Simulation summary

Within r²SCAN+rVV10, Ra3Mg2Sb4 [C2/m, no. 12] is found to have an electrons per atom (filled shells, Sb 5s) of 1.8, a band centre from the Fermi level (filled shells, Sb 5s) of -8.70 eV, an electrons per atom (filled shells, Sb 5p) of 4.7 and a band centre from the Fermi level (filled shells, Sb 5p) of -1.85 eV.
Within HSE06, RaSr3Ti4O12 [P4/mmm, no. 123] is found to have a theoretical band gap of 3.3 eV.
Within r²SCAN, Heusler Co2MnSi [Fm-3m] is found to have a plasma frequency of 4.86 eV, a rms Fermi velocity of 6.00 ×10⁵ m/s, a resistivity times mean free path of 12.7 ×10⁻¹⁶ Ω m² and a spin polarisation of current of 100 %.
Within r²SCAN, Ti5Si2As [I4/mcm, no. 140] is found to have a resistivity times mean free path along worst axis of 17.0 ×10⁻¹⁶ Ω m².
Within r²SCAN+U, W2O2(PO4)(P2O7) [P21/c, no. 14] is found to have a nearest neighbours (P–O) of 1.48 Å and a nearest neighbours (W–O) of 1.68 Å.
Within r²SCAN, Fe7Al2 [P-3m1] is found to have a mean Bader charge (Fe) of -0.41 e and a mean Bader charge (Al) of 1.42 e.
AcPtP [P63/mmc, no. 194] was studied in r²SCAN, where its nearest neighbours (Pt–P) equals 2.48 Å and its nearest neighbours (Ac–Pt) equals 3.28 Å.
ordered RbLiTe0.5Se0.5 [P4mm, no. 99] was studied in r²SCAN+rVV10, where its energy above hull equals 15 meV/atom, its cohesive energy equals 2.99 eV/atom, its density equals 3.75 g/cm³ and its formation energy with spin-orbit coupling equals -1.305 eV/atom.
Within r²SCAN, Cu2MgGaS4 [I-42m, no. 121] is found to have a site moments (Cu) of 0.17 μB and a site moments (S) of 0.05 μB.
Within r²SCAN+rVV10, C28H30MnN6O8S2 [P-1, no. 2] is found to have a nearest neighbours (H–O) of 0.98 Å, a nearest neighbours (H–C) of 1.08 Å, a nearest neighbours (N–C) of 1.18 Å, a nearest neighbours (C–O) of 1.21 Å, a nearest neighbours (C–C) of 1.38 Å and a nearest neighbours (C–S) of 1.62 Å.
Within HSE06, Li4TaN3 [Ibca] is found to have a theoretical band gap of 3.8 eV.
K2Pa2USe6 [C2/m, no. 12] was studied in r²SCAN+rVV10, where its states at Fermi level with spin-orbit coupling equals 0.41 per eV per atom.